DFT results

With PBEsol, we obtain for Cl substituting for Cu at the Σ5 (310)[001] symmetric tilt grain boundary in θ-CuAl2 (with 1.1 solute atoms per square nanometre) (remark: not checked against measurements; may include another fault beside the boundary) a segregation energy from the same sort of site in bulk CuAl2 (negative if bound) (most stable site) of -0.82 eV.